r²SCAN+U+rVV10 predicts that Cs2KVI6 [C2/m] has a V/N of 43.8 A^3/atom.